With DFT (LDA), we obtain for SnSi$_{2}$Ge$_{3}$ (P3m1) (remark: doubtful: it includes the strain energy of another functional's geometry) a ΔE$_{f}$ of 0.1 eV per atom.

Calculations on a (10$\bar{1}$0)-cut slab of TiMoN$_{2}$ (~7 Å thick, outermost N replaced by P) with PW91 yield an electronic density of states near the Fermi level (within about 0.2 eV) of 0.651 states/eV per atom.

With DFT-PBE, we obtain for the Hf$_{2}$ZrC$_{3}$(001) surface (Immm) (film thickness 14.6 Å) a workfunction of 3.6 eV.

Calculations on a neutral Si vacancy (site 2 of 5) in Si5C3 (Pm) (32-atom cell) with DFT-PBEsol (remark: doubtful: a label or description may not fit the structure that was computed) yield a mean outward relaxation of the nearest neighbours around the defect of 0.351 angstrom.

With DFT (LDA), we obtain for a two-dimensional (2D) nanosheet of ZrSnS$_{4}$ (P2/m) (layer count 1) an ionization energy of 6.6 eV.

With PBE+D3(BJ), we obtain for the wurtzite magnesium telluride(10$\bar{1}$0) surface (P6$_{3}$mc) (film thickness 8.0 Å) a calculated minimum direct energy gap of 2.498 eV. Experiment gives bulk MgTe (β, wurtzite, P63mc) a band gap of 3.49 eV (direct).

With MACE-MPA-0+D3(BJ) (machine-learned potential), we obtain for the (001) surface of CaMgO4 (P21/c) (10.3 Å film) a specific surface energy of 0.9 J m-2.

With r²SCAN+D3(BJ)-ATM, we obtain for neutral interstitial oxygen in orthorhombic BaSrHf₂O₆ (Cmmm) (supercell size: 30 atoms, reference: pure elements) (remark: doubtful: it includes the strain energy of another functional's geometry) a formation energy of 2.7 eV.

With DFT-PBEsol, we obtain for Os (osmium) (P6$_{3}$/mmc) an electronic density of states near the Fermi level (within about 0.2 eV) of 0.614 states/eV per atom and an average Fermi velocity of 7.736 10⁵ m/s.

Calculations on a neutral V$_{Ta}$ center (site 1 of 2) in HfTiTa$_{2}$Si$_{8}$ (Pm) (24-atom cell, μ$_{i}$ = μ$_{i}$(pure element)) with DFT-PBEsol (remark: doubtful: it includes the strain energy of another functional's geometry) yield a formation energy of 1.4 eV.

Calculations on a neutral Ti$_{Hf}$ center in Ti$_{3}$HfCN$_{3}$ (R3m) (supercell size: 32 atoms) with DFT-PBE yield an electronic density of states near the Fermi level (within about 0.4 eV) of 0.379 states/eV per atom.

Calculations on the LiAgF$_{2}$(110) surface (I$\bar{4}$2d) (film thickness 5.5 Å) with HSE06@PBE yield an ionization energy of 7.7 eV.